Calculated properties

* CaGa2S4 (space group Cccm, no. 66): PBEsol largest Ca–ligand distance in the first coordination shell 3.008 Å
* Li2Ca2SbAs (space group Pmm2), +2.4% uniaxial strain along [100]: PBE largest Ca–ligand distance in the first coordination shell 3.485 Å, average lateral strain -0.220 %
* orthorhombic Ca2Si (space group Pnma, no. 62): PBEsol largest Ca–ligand distance in the first coordination shell 3.210 Å
* cotunnite-type CaH2 (space group Pnma): PBE largest Ca–ligand distance in the first coordination shell 2.617 Å
* insoluble anhydrite (CaO4S): PBEsol largest Ca–ligand distance in the first coordination shell 2.535 Å